Within HSE12s+SOC, Cd2 Hg2 S2 Se1 Te1 (P4/mmm, no. 123) is found to have a calculated band gap E_g of 0.00 eV.